near-interfacial H_i defect in an a-Al2O3/a-In3GaZn2O8 stack, on the a-In3GaZn2O8 side, 0.5 Å from interface 1, bonds: 1 O at charge +1, 1 Ga and 1 Zn at charge -1; HISS (remark: one site in one model; shallow levels aren't counted); Fermi-level-independent charge state in the band gap of amorphous In3GaZn2O8 1 e
V_O–F complex near the a-HfO2/a-In3GaZn2O8 interface, 2.9 Å into the a-In3GaZn2O8 from interface 1; DFT-HSE06 (remark: one site in one model; shallow levels aren't counted); Fermi-level-independent charge state in the band gap of amorphous In3GaZn2O8 1 e